{"formula": "AlN", "case": "Mo-on-Al substitution, at the chemical potential limit most favorable to the defect", "xc": "r²SCAN with HSE06 band edges", "charge-state +3 formation energy (E_F at the VB maximum) [eV]": -3.37, "charge-state +2 formation energy (E_F at the VB maximum) [eV]": -2.12, "charge-state +1 formation energy (E_F at the VB maximum) [eV]": -0.30, "charge-state 0 formation energy (E_F at the VB maximum) [eV]": 3.68, "charge-state -1 formation energy (E_F at the VB maximum) [eV]": 8.12, "charge-state -2 formation energy (E_F at the VB maximum) [eV]": 13.95}
{"formula": "Li2U3O7(PO4)2(103) slab", "sg": "I4_1/amd", "case": "O termination above Li, UO3 (out of U2O5), O, P, O, UO2 (out of U2O5), O, OP and UO4", "xc": "r2SCAN", "surface energy per unit area [J/m2]": 0.64}
{"formula": "Sr2RhO3(001) slab", "sg": "Immm", "case": "O termination above Sr, from the bulk band edges", "xc": "r2SCAN", "ionisation energy [eV]": 2.39}
{"formula": "ordered Cd0.5Zn0.5Te", "sg": "Cm", "case": "N-on-Te substitution, at (0.68, 0, 0.53), Wyckoff 2a", "xc": "HSE06", "acceptor level (−1/0) above E_v [eV]": 0.04, "acceptor level (−1/0) below E_c [eV]": 1.79}
{"formula": "(InxSc1−x)2O3 (x = 0.625)", "sg": "Ia-3", "case": "random mixed crystal", "xc": "r2SCAN", "alloy formation energy relative to the end members [meV atom⁻¹]": 23.0, "enthalpic interaction parameter [eV per shared site]": 0.245, "crystallographic density D_x [g cm⁻³]": 5.90, "departure of the cell volume from Vegard's law (positive if larger) [%]": 0.2}
{"formula": "AgZnAsO4", "sg": "I-4", "case": "N-on-O substitution", "xc": "HSE06", "remark": "further charges may be stable", "acceptor level (−1/0) above E_v [eV]": 1.48, "acceptor level (−1/0) below E_c [eV]": 1.32}
{"formula": "Sb2Se3", "sg": "C2/m", "case": "Sb on Se's site, site 4i at 0.47 0 0.71", "xc": "r²SCAN+rVV10 with HSE06 band edges", "acceptor level (−1/0) above E_v [eV]": 0.00, "acceptor level (−1/0) below E_c [eV]": 0.83}
{"formula": "AgAl3As2Se2", "sg": "P-4m2", "case": "self-trapped hole polaron", "xc": "r2SCAN", "remark": "no self-trapped carrier was found", "E_ST [eV]": 0.00}
{"formula": "Cd3BeSe4", "sg": "P-43m", "case": "vacant Se site, at the chemical potential limit most favorable to the defect", "xc": "r²SCAN+rVV10 with HSE06 band edges", "charge-state +2 formation energy (E_F at the VB maximum) [eV]": -0.51, "charge-state +1 formation energy (E_F at the VB maximum) [eV]": 0.70, "charge-state 0 formation energy (E_F at the VB maximum) [eV]": 0.97, "charge-state -1 formation energy (E_F at the VB maximum) [eV]": 3.67, "charge-state -2 formation energy (E_F at the VB maximum) [eV]": 6.02}
{"formula": "TiSnO4", "sg": "Cm", "case": "vacant O site, at (0.12, 0, 0.78), Wyckoff 2a", "xc": "HSE06", "remark": "further charges may be stable", "double donor level (+1/+2) above E_v [eV]": 3.21, "double donor level (+1/+2) below E_c [eV]": 0.46}
{"formula": "Bi3InMo2O12", "sg": "C2/c", "case": "Bi vacancy, site 4e at 0 0.16 0.25", "xc": "r²SCAN with HSE06 band edges", "double donor level (+1/+2) above E_v [eV]": 0.14, "double donor level (+1/+2) below E_c [eV]": 3.82, "donor level (0/+1) above E_v [eV]": 1.15, "donor level (0/+1) below E_c [eV]": 2.80}
{"formula": "cubic BN", "case": "complex of a S-on-N substitution and a C-on-N substitution", "xc": "PBE0", "binding energy ((C_N-S_N)⁺¹ formed from C_N⁰ + S_N⁺¹, positive = bound) [eV]": 0.48, "binding energy ((C_N-S_N)⁰ formed from C_N⁻¹ + S_N⁺¹, positive = bound) [eV]": 0.92}